Computed values

## SnCl4 adsorbate on a clean TiN(100) substrate, adsorbed without dissociation, 0.86/nm²
r²SCAN+rVV10 results
shortest bond from adsorbate Cl to surface Ti: 2.51 Å
largest change in Sn-Cl bond length on adsorption: 0.349 Å

## Cl2 on clean Ti(0001), coverage 0.84 per nm², reacted: split into 2 × Cl (on Ti), 1 Cl-Cl bond opened
RPBE results
remark: the slab's magnetism is unchecked
shortest bond from adsorbate Cl to surface Ti: 2.49 Å

## SiBrCl3 adsorbed on Si/Ti-terminated C54-TiSi2(131) (axes a < b < c)
rev-vdW-DF2 results
shortest bond from adsorbate Cl to surface Ti: 2.63 Å
shortest bond from adsorbate Br to surface Ti: 2.77 Å
longest Cl-Si bond length within the adsorbate: 2.12 Å
Si-Br bond length within the adsorbate: 2.30 Å

## ZrCl4 adsorbed on hydroxylated anatase TiO2(001) with 4.7 × 10¹⁴ terminal OH per cm², adsorbed without dissociation, 0.78/nm²
r²SCAN+rVV10 results
remark: the real surface's reconstruction is left out
shortest bond from adsorbate Cl to surface Ti: 2.43 Å
shortest bond from adsorbate Zr to surface O: 2.12 Å
largest change in Zr-Cl bond length on adsorption: 0.333 Å